Calculated properties

α-cristobalite SiO2(101) with 4.9 single silanols per nm², etch step (*CH2)SiF3 + H2O(g) → *CH3 + SiF3(OH)(g) (H2O breaking the last Si-C back bond), 1.63 nm² cell
functional: transition-state theory on RPBE//r²SCAN+rVV10
remark: r2SCAN+rVV10 missed its lab check on barriers
common logarithm of the rate in s⁻¹ per empty site for crossing the barrier from the gas at 1 Torr and 25 °C: -29.8
common logarithm of the rate in s⁻¹ per empty site for crossing the barrier from the gas at 1 Torr and 250 °C: -16.4
common logarithm of the rate in s⁻¹ per empty site for crossing the barrier from the gas at 1 Torr and 600 °C: -9.2
log10 of the rate constant in s⁻¹ for passage from the adsorbed state through the TS at 25 °C: -23.4
log10 of the rate constant in s⁻¹ for passage from the adsorbed state through the TS at 250 °C: -8.6